Simulation summary

rutile SnO2 (P42/mnm), N on O's site next to a vacancy of O, charge +2, spin 1/2, about C2v symmetry, nucleus: Sn with 5 O at 2.03 to 2.06 Å and 1 N at 2.25 Å, 2.25 Å from the atom with the most spin by HSE06 hybrid DFT (remark: the isotropic part lacks core polarization) → isotropic ¹¹⁹Sn hyperfine coupling a 149 MHz, axial ¹¹⁹Sn hyperfine coupling b (A∥ = a + 2b) 6.22 MHz
tetragonal BaTiO3, Na at an interstitial site by DD-RSH-CAM (remark: the perfect host is probably unstable at 0 K; a lower state may be missing; this method missed its lab check) → transition level above valence band (+1/0) 3.62 eV, transition level below conduction band (+1/0) 0.72 eV
a-In-Ga-O (cation ratio In:Ga = 1:1), O atom (bonded to 2 In and 2 Ga; 3.39 Å from the defect) at an O vacancy holding one H (charge -1; as H on metal; the missing O was bonded to 1 In and 2 Ga; nearest metals In at 1.5 Å, Ga at 1.7 Å, Ga at 2.7 Å, Ga at 3.5 Å and In at 3.7 Å) by LAK on r2SCAN geometries (remark: such values missed their lab check; a learned potential made the glass; metals trap two of the electrons, and in HSE06 such forms are almost never as stable as charge +1) → quadrupole coupling C_Q of ¹⁷O 3.27 MHz
amorphous Si3N4 (NH2: 4.3 nm⁻², NH: 4.3 nm⁻²), C atom (bonded to H and 2 C; one of 3 alike) of intact adsorbed pyridine, adsorption density 0.86 nm⁻² by r2SCAN on r2SCAN+rVV10 geometries (remark: one small patch, and a learned potential made the glass; the surface is metastable, as it has a lower form) → Bader charge of C (ground state) 0.02 e, range of the initial-state C 1s shifts over the like atoms (highest less lowest) 0.37 eV
Sn at the [1-10]-tilt Σ3 (111) symmetric grain boundary in bcc Mo, on Mo sites, solute coverage 5.82 atoms/nm² by PBEsol + Landauer transport (remark: the same calculation in r2SCAN missed its lab check on pure metals' clean boundaries; may not be converged) → specific resistance added to the clean boundary's 1.02 fΩ m², specific resistance 1.79 fΩ m², mean electron reflection probability 69.1 %, Landauer conductance per area 0.3858 ×10¹⁵ S/m²
α-GaN, pair made of a N vacancy and a Ga vacancy, charge -1, spin 1/2, about C1 symmetry, nucleus: Ga with 4 N at 1.95 Å, 3.49 Å from the atom with the most spin by HSE06 hybrid DFT → quadrupole coupling eQVzz/h of ⁶⁹Ga 1.70 MHz, field-gradient asymmetry η 0.83, net spin on the atom (in its Voronoi cell) -0.002 electrons, net p spin on the atom (in its PAW sphere) -0.001 electrons
isolated neutral Cu–Nb atom pair, most stable electronic state found, E = 0 for the dissociated atoms by scalar-relativistic Hartree-Fock (remark: not checked against measurements) → interaction energy (2.2 Å apart) 1.033 eV
zinc-blende GaAs (F-43m), Ga on As's site, charge +1, spin 3/2, about Td symmetry, nucleus: Ga with 4 As at 2.45 to 2.47 Å, 6.21 Å from the atom with the most spin, mean of 12 alike by r2SCAN on HSE06 geometries (remark: the ground state is unsure) → net spin on the atom (in its Voronoi cell) 0.020 electrons
unsupported 8-cation-layer (011) slab cleaved from ferroelectric o-Hf0.5Zr0.5O2 (Pca21), polar axis along c, alternating Hf/Zr layers, 3 F⁻ added to the positive face and 3 F substituted for O on the negative face per 1×2 cell (75 Å²) by one-shot HSE06 on r2SCAN+rVV10 orbitals and geometries (remark: not checked against measurements; includes the effect of the field from its faces' net charge) → excess energy per surface area (mean of both faces, relative to the crystal and free HF and H2O at 0 K) 0.656 J/m², energy relative to the bulk monoclinic (P21/c) phase and free HF and H2O at 0 K 257.9 meV per cation
OH⁻-induced splitting of GeF3-SiH3 (SiGe model cluster) at its Ge–Si bond under aqueous conditions, 1 M etchant, 3 more waters treated explicitly, associative channel by B3LYP-D4/C-PCM (remark: this method missed its lab check; ωB97M-V's barriers for Ge and SiGe are far above those from measured etch rates) → Gibbs energy rise at 25 °C (between the two points that set ωB97M-V's barrier) 176.1 kJ/mol
gas-phase reaction InEt2(hmds) + NH3 → InEt(NH2)(hmds) + C2H6, hmds: bis(trimethylsilyl)amido by transition-state theory on ωB97M-V//PBE0-D3(BJ) (remark: not checked against measurements; the barrier from the reactants' complex may be much higher) → log10 of the rate per molecule in s⁻¹ under 100 Pa of the co-reactant (200 °C) -7.8, log10 of the rate per molecule in s⁻¹ under 100 Pa of the co-reactant (300 °C) -6.0, log10 of the rate per molecule in s⁻¹ under 100 Pa of the co-reactant (400 °C) -4.8
an N vacancy in a stack of orthorhombic Hf0.5Zr0.5O2 between TiN(111) electrodes with 5.6 more O per nm², 1.1 Å inside the electrode from interface 1, at a site bonded to 6 Ti, 6.3×10¹³ per cm² by r2SCAN meta-GGA (remark: one site in one model) → shortest distance across the vacancy, Ti-Ti 2.91 Å